Calculated properties

| formula | case | functional | remark | electric quadrupole coupling constant C_Q of the O-17 nucleus [MHz] | quadrupolar asymmetry |
|---|---|---|---|---|---|
| low-density amorphous InGaZnO4 (5.24 g/cm³) | O atom (bonded to 2 In and 1 Ga; 2.55 Å from the defect) at an O vacancy holding one H (charge +1; as H on metal; the missing O was bonded to 1 In and 2 Zn; nearest metals Zn at 1.8 Å, In at 2.2 Å, Zn at 2.9 Å, Ga at 3.1 Å and Ga at 3.2 Å) | DFT-r2SCAN | such values missed their lab check; a learned potential made the glass | 3.96 | 0.48 |